Within r²SCAN molecular dynamics, the recoil ejection of Cl from the surface of Cu(100), with half a layer of Cl in fourfold hollows (c(2×2)) (kick along the outward normal to the Cl atom, which has 4 Cl-Cu bonds to the surface and is outermost, 1.01 nm² cell at 0 K) (remark: this method missed its lab check on differences between elements' cohesive energies; the fragment may still share charge with the slab where its flight was stopped; from the kinematics of one elastic head-on hit from behind, so not a sputtering threshold) is found to have a He ion energy required to give the threshold recoil in a head-on elastic collision of 9.76 eV, a Ne ion energy required to give the threshold recoil in a head-on elastic collision of 3.85 eV, an Ar ion energy required to give the threshold recoil in a head-on elastic collision of 3.57 eV, a Kr ion energy required to give the threshold recoil in a head-on elastic collision of 4.26 eV, a Xe ion energy required to give the threshold recoil in a head-on elastic collision of 5.32 eV and a threshold electron energy for knock-on ejection of 54.6 keV.